Simulation summary

Task: estimate the r2SCAN+rVV10 result for La4BiSb2Se [No. 10].
Answer: formation energy -1.65 eV atom⁻¹

Q: What does r²SCAN give for Sr2Ni2Zn3 [No. 12]?
A: The formation energy is -0.20 eV atom⁻¹.